First-principles data

PET-OMat-S (machine-learned potential) run on Al₂NP [R3̄m], -0.75% uniaxial strain along [1-100] finished: elastic strain energy = 0.077 meV atom⁻¹, σ (uniaxial, tension positive) = -0.594 GPa